compound  space group  system  theory  remark  result
ferroelectric LiNbO3  R3c  interstitial As, with the pure elements as reservoirs  HSE06  a lower state may be missing; not checked against measurements  formation energy at the VBM for charge state -1 9.70 eV
YAl3N4  Cm  Mn on Y's site, an ordered alloy, in the growth that favours it most, with chemical potentials relative to the elements of -0.36 eV for Mn and -2.89 eV for Y  r²SCAN with HSE06 band edges  the host itself is unstable; the chemical potentials are unsure; not checked against measurements  formation energy at the VBM for charge state +2 -3.98 eV; formation energy at the VBM for charge state +1 -2.90 eV; formation energy at the VBM for charge state 0 -1.13 eV; formation energy at the VBM for charge state -1 1.29 eV; formation energy at the VBM for charge state -2 5.86 eV; defect formation energy at mid-gap -1.13 eV
beta-silicon nitride  P6₃/m  point defect Zr_{Si}, under the most favourable growth conditions for the dopant, Δμ_Zr = -2.88 eV and Δμ_Si = -1.6 eV relative to the elemental phases  r²SCAN with HSE06 band edges  an unsure finite-size correction; not checked against measurements  formation energy at the VBM for charge state -3 18.07 eV; formation energy at the VBM for charge state -4 23.11 eV
anatase titanium dioxide  I4₁/amd  point defect As_{O}, under the most favourable growth conditions for the dopant, Δμ_As = 0 eV and Δμ_O = -3.94 eV relative to the elemental phases  r²SCAN with HSE06 band edges  an unsure finite-size correction; not checked against measurements  formation energy at the VBM for charge state +7 -16.74 eV; defect formation energy at mid-gap -4.03 eV
c-boron nitride  -  point defect Tiᵢ, best-case growth conditions for incorporation, μ_Ti = -1.97 eV with the elemental standard state as zero  r²SCAN with HSE06 band edges  a lower state may be missing; not checked against measurements  formation energy at the VBM for charge state +1 14.66 eV; formation energy at the VBM for charge state -2 29.18 eV
wurtzite gallium nitride  P6₃mc  point defect B_{Ga}, under the most favourable growth conditions for the dopant, Δμ_B = -1.45 eV and Δμ_Ga = 0 eV relative to the elemental phases  r²SCAN with HSE06 band edges  not checked against measurements  formation energy at the VBM for charge state +2 3.02 eV; formation energy at the VBM for charge state 0 2.04 eV; defect formation energy at mid-gap 2.04 eV
α-gallium oxide  R3̄c  point defect Liᵢ, μ_Li − μ_Li(elemental) = 0 eV  r²SCAN with HSE06 band edges  a lower state may be missing; not checked against measurements  formation energy at the VBM for charge state +1 -4.19 eV; defect formation energy at mid-gap -1.87 eV
ferroelectric orthorhombic zirconia  -  point defect La_{Zr}, under the most favourable growth conditions for the dopant, Δμ_La = -8.05 eV and Δμ_Zr = -8.99 eV relative to the elemental phases  r²SCAN with HSE06 band edges + a polaron self-interaction correction  not checked against measurements  formation energy at the VBM for charge state 0 2.67 eV